Calculated properties

| Compound | Symmetry | expt. | Functional | Result |
|---|---|---|---|---|
| KCl | Pm-3m | KCl (Fm-3m): Poisson's ratio 0.28 (298 K, adiabatic, Hill average of single-crystal elastic constants, ultrasonic); KCl (NaCl structure, Fm-3m): Young's modulus 24.25 GPa (polycrystal, 298 K, Voigt-Reuss-Hill average of single-crystal constants, from single-crystal elastic constants); KCl (sylvite, Fm-3m): shear modulus 9.4 GPa (single crystal, 298 K) | PBE+D3(BJ) | Voigt–Reuss–Hill shear modulus 12.45 GPa; VRH-averaged elastic modulus E 31.55 GPa; elastic stiffness c11 54.14 GPa; elastic stiffness c12 6.82 GPa; elastic stiffness c44 7.86 GPa; polycrystalline Poisson's ratio ν (Hill average) 0.267 |
| Ni3Ga4 | No. 12 | - | PET-OMat-S (machine-learned potential) | Voigt–Reuss–Hill shear modulus 31.01 GPa; VRH-averaged elastic modulus E 84.30 GPa; polycrystalline Poisson's ratio ν (Hill average) 0.359; longitudinal acoustic velocity (polycrystalline average) 4.371 km/s; transverse sound velocity v_t of the polycrystalline aggregate 2.049 km/s; Debye temperature from elastic constants 280.9 K |
| BaCoNiAs2 | No. 119 | - | PET-OMat-S (machine-learned potential) | Voigt–Reuss–Hill shear modulus 27.46 GPa; VRH-averaged elastic modulus E 72.06 GPa; elastic stiffness c11 119.4 GPa; elastic stiffness c12 27.25 GPa; elastic stiffness c13 52.12 GPa; elastic stiffness c33 76.28 GPa |
| Ta2WMo2 | No. 12 | - | EAM (force field) | Voigt–Reuss–Hill shear modulus 103.7 GPa; VRH-averaged elastic modulus E 272.7 GPa |
| Fe2Co3Ga | No. 123 | - | PET-OMat-S (machine-learned potential) | Voigt–Reuss–Hill shear modulus 78.80 GPa; VRH-averaged elastic modulus E 205.5 GPa; elastic stiffness c11 229.0 GPa; elastic stiffness c12 142.7 GPa; elastic stiffness c13 148.4 GPa; elastic stiffness c33 232.8 GPa |
| Co5Cu | No. 189 | - | MACE-MPA-0 (machine-learned potential) | Voigt–Reuss–Hill shear modulus 79.57 GPa; VRH-averaged elastic modulus E 207.9 GPa; elastic stiffness c11 297.0 GPa; elastic stiffness c12 144.8 GPa; elastic stiffness c13 94.96 GPa; elastic stiffness c33 346.6 GPa |
| Tl3Br2I | No. 187 | - | PET-MAD-S 1.6 (machine-learned potential) | Voigt–Reuss–Hill shear modulus 5.78 GPa; VRH-averaged elastic modulus E 15.63 GPa; elastic stiffness c11 20.51 GPa; elastic stiffness c12 14.53 GPa; elastic stiffness c13 14.82 GPa; elastic stiffness c33 30.51 GPa |
| ordered In0.8Ga0.2P | No. 44 | - | PET-OMAD-S (machine-learned potential) | Voigt–Reuss–Hill shear modulus 32.15 GPa; VRH-averaged elastic modulus E 83.08 GPa |
| CaMgSi | No. 216 | - | LDA | Voigt–Reuss–Hill shear modulus 32.94 GPa; VRH-averaged elastic modulus E 80.33 GPa; Mg2Si–Ca2Si mixing energy (Fm-3m endmembers as reference) -92.03 meV atom⁻¹; polycrystalline Poisson's ratio ν (Hill average) 0.220; longitudinal acoustic velocity (polycrystalline average) 6.619 km/s; transverse sound velocity v_t of the polycrystalline aggregate 3.967 km/s |
| Sc5AlN6 | No. 12 | - | PET-OMAD-S+D3(BJ) (machine-learned potential) | Voigt–Reuss–Hill shear modulus 169.1 GPa; VRH-averaged elastic modulus E 403.6 GPa; polycrystalline Poisson's ratio ν (Hill average) 0.194 |
| Ge3SiO8 | C2/m | - | rigid-ion Morse (force field) | Voigt–Reuss–Hill shear modulus 158.4 GPa; VRH-averaged elastic modulus E 401.4 GPa |
| ordered ScTa0.5Nb0.5O4 | No. 3 | - | MACE-MPA-0 (machine-learned potential) | Voigt–Reuss–Hill shear modulus 65.40 GPa; VRH-averaged elastic modulus E 173.0 GPa; highest Γ-point phonon frequency of the simulation cell 789.7 cm-1; ScTaO4–ScNbO4 mixing energy (P2/c endmembers as reference) -0.610 meV atom⁻¹; polycrystalline Poisson's ratio ν (Hill average) 0.322; longitudinal acoustic velocity (polycrystalline average) 6.638 km/s |
| ordered Sc0.5In0.5N | No. 25 | - | SevenNet-l3i5 (machine-learned potential) | Voigt–Reuss–Hill shear modulus 92.24 GPa; VRH-averaged elastic modulus E 236.4 GPa; polycrystalline Poisson's ratio ν (Hill average) 0.282; longitudinal acoustic velocity (polycrystalline average) 6.933 km/s; transverse sound velocity v_t of the polycrystalline aggregate 3.822 km/s; Debye temperature from elastic constants 548.7 K |
| ordered Hf0.25Ti0.75N | No. 221 | - | SevenNet-l3i5 (machine-learned potential) | Voigt–Reuss–Hill shear modulus 135.7 GPa; VRH-averaged elastic modulus E 349.4 GPa; TiN–HfN mixing energy (Fm-3m endmembers as reference) 31.79 meV atom⁻¹; polycrystalline Poisson's ratio ν (Hill average) 0.287; longitudinal acoustic velocity (polycrystalline average) 7.695 km/s; transverse sound velocity v_t of the polycrystalline aggregate 4.203 km/s |
| ordered In0.5Al0.5Sb | No. 115 | - | PBEsol | Voigt–Reuss–Hill shear modulus 24.44 GPa; VRH-averaged elastic modulus E 62.74 GPa; elastic stiffness c11 86.10 GPa; elastic stiffness c12 22.58 GPa; elastic stiffness c13 37.07 GPa; elastic stiffness c33 69.31 GPa |
| ordered Mg0.5Cd0.5Te | No. 122 | - | PBEsol | Voigt–Reuss–Hill shear modulus 12.67 GPa; VRH-averaged elastic modulus E 34.25 GPa; elastic stiffness c11 48.51 GPa; elastic stiffness c12 33.24 GPa; elastic stiffness c13 33.43 GPa; elastic stiffness c33 49.25 GPa |